Computed values

1. (001) AgCsSe$_4$ surface (P2$_1$2$_1$2$_1$, No. 19), 13.9 Å thick: MVS VBM depth below vacuum 4.22 eV
2. CdAlSbS (R3m), (11-20) surface, 4.3 Å film: N12 VBM depth below vacuum 5.24 eV
3. ZrS$_2$I$_2$ (P-1, No. 2), isolated sheet, 2-layer stack: HSE06+D3 VBM depth below vacuum 6.60 eV
4. (11-20) In$_5$N$_4$P surface (R3m, No. 160), 3.6 Å thick: DFT (PBEsol) VBM depth below vacuum 5.44 eV
5. NbS$_2$F$_2$ (P-1, No. 2), isolated sheet, 2-layer stack: HSE06+D3 VBM depth below vacuum 6.17 eV
6. Bi$_2$ScSbTe$_6$ (Pm, No. 6), isolated sheet, layer number N = 1: r2SCAN+D3(BJ) (remark: doubtful) VBM depth below vacuum 5.51 eV
7. (010) BiAuO$_2$ surface (P2$_1$/m, No. 11), 10.9 Å thick: HISS VBM depth below vacuum 5.89 eV
8. PtSn$_2$Hf$_2$Se$_{10}$ (Cm, No. 8), isolated sheet, 2-layer stack: hybrid DFT (HSE06) VBM depth below vacuum 6.18 eV
9. SrMgSi (Pnma), (100) surface, 15.5 Å film: r2SCAN+rVV10 VBM depth below vacuum 4.33 eV
10. (100) MoMg$_3$N$_4$ surface (C2/m, No. 12), 9.0 Å thick: HISS VBM depth below vacuum 5.87 eV
11. (11-20) Al$_4$N$_2$PAs surface (P3m1, No. 156), 5.3 Å thick: DFT-LDA VBM depth below vacuum 5.36 eV
12. Gd2O3, (11-20) film, about 7 Å thick, with Sc for the outermost Gd: hybrid DFT (HSE06) VBM depth below vacuum 5.97 eV
13. (10-10) Cd$_3$SSe$_2$ surface (P6$_3$mc, No. 186), 11.0 Å thick: DFT (PBEsol) VBM depth below vacuum 5.69 eV
14. (110) CoLiNa$_2$H$_6$ surface (Fm-3m, No. 225), 9.9 Å thick: hybrid DFT (HSE06) VBM depth below vacuum 6.25 eV
15. (110) Na$_3$BrI$_2$ surface (I4/mmm, No. 139), 6.3 Å thick: BLYP VBM depth below vacuum 6.00 eV
16. (001) Pb$_2$SrF$_6$ surface (Immm, No. 71), 12.4 Å thick: rev-vdW-DF2 VBM depth below vacuum 6.30 eV
17. (110) Bi$_3$LiO$_4$At$_2$ surface (Amm2, No. 38), 5.9 Å thick: DFT (r2SCAN) VBM depth below vacuum 4.79 eV
18. (100) GaB$_2$P$_3$ surface (Imm2, No. 44), 8.4 Å thick: HISS VBM depth below vacuum 6.29 eV
19. (110) CsClF surface (I4/mmm, No. 139), 12.0 Å thick: DFT (PBEsol) VBM depth below vacuum 6.00 eV
20. Na2Tl3Br5, (100) film, about 13 Å thick (on the ordered crystal's own axes), with In for the outermost Tl: DFT (r2SCAN) VBM depth below vacuum 6.22 eV
21. HfNAt, isolated sheet: r2SCAN+D3(BJ) VBM depth below vacuum 5.32 eV
22. (110) NiK$_2$F$_6$ surface (Fm-3m, No. 225), 11.4 Å thick: r2SCAN+rVV10 VBM depth below vacuum 8.59 eV
23. (10-11) Be$_2$MgN$_2$ surface (P-3m1, No. 164), 9.1 Å thick: r2SCAN+D3(BJ)-ATM VBM depth below vacuum 4.16 eV
24. CsTl2NbTe4 (I-42m), (100) surface, 20.5 Å film: hybrid DFT (HSE06) VBM depth below vacuum 5.54 eV
25. (100) TeSe$_5$ surface (C2, No. 5), 21.1 Å thick: DFT (r2SCAN) VBM depth below vacuum 5.67 eV
26. KPdH (Cmcm), (100) surface, 10.9 Å film: r2SCAN+SOC VBM depth below vacuum 3.06 eV
27. (100) Ba$_4$SbTe$_2$Br surface (I4/mmm, No. 139), 6.9 Å thick: DFT (PBEsol) VBM depth below vacuum 3.37 eV
28. (111) OsBa$_2$H$_6$ surface (Fm-3m, No. 225), 13.8 Å thick: DFT (r2SCAN) VBM depth below vacuum 2.65 eV
29. (100) ordered InP$_{0.4}$As$_{0.6}$ surface (C2, No. 5), 19.0 Å thick: DFT (PBEsol) VBM depth below vacuum 4.80 eV
30. (11-20) ordered SrAuP$_{0.5}$As$_{0.5}$ surface (P-6m2, No. 187), 4.4 Å thick: r2SCAN+SOC VBM depth below vacuum 3.66 eV
31. ZnCd$_2$Se$_3$, slab model of the (110) surface, thickness ≈ 8 Å, indexed as {21-30} in the underlying hexagonal cell, Te substituted for the outermost Se: hybrid DFT (HSE06) VBM depth below vacuum 6.25 eV
32. CdSeO4 (Pmn21), (100) surface, 13.1 Å film: DFT (PBEsol) VBM depth below vacuum 7.93 eV